{"formula": "Ga4Te3Se", "sg": "P3m1", "case": "Sb substituting for Te (Sb_Te) (site 2 of 3), 1 of 12 replaced", "xc": "PET-OMat-S (machine-learned potential)", "remark": "doubtful: it includes the strain energy of another functional's geometry", "substitution energy [eV]": 1.2}
{"formula": "TaNbAsP", "sg": "Imm2", "case": "(010)-oriented surface, thickness t = 8.5 Å", "xc": "DFT (PBE)", "work function [eV]": 4.4}
{"formula": "Sn2SSe", "sg": "R-3m", "case": "neutral Sn-site vacancy (V_Sn) (next to 6 Se), 32-atom supercell, referenced to the pure elements", "xc": "DFT (PBEsol)", "remark": "doubtful", "formation energy [eV]": 1.0}
{"formula": "HfTi2SiO8", "sg": "Pm", "xc": "WC", "bulk modulus [GPa]": 237}
{"formula": "CuBiSCl2", "sg": "Cmcm", "xc": "PET-MAD-S 1.6 (machine-learned potential)", "formation energy [eV per atom]": -0.7}
{"formula": "β-Ge3N4", "sg": "P63/m", "case": "(0001)-oriented surface, thickness t = 4.6 Å", "xc": "DFT (r2SCAN)", "electron affinity [eV]": 5.6}
{"formula": "PbCdI4", "sg": "P2/m", "case": "freestanding sheet, 2-layer", "xc": "PBE+D3(BJ)", "calculated band gap [eV]": 2.2}
{"formula": "InGaN2", "sg": "P3m1", "case": "neutral In on the Ga site (In_Ga), 36-atom supercell, referenced to the pure elements", "xc": "DFT (PBEsol)", "formation energy [eV]": 0.9}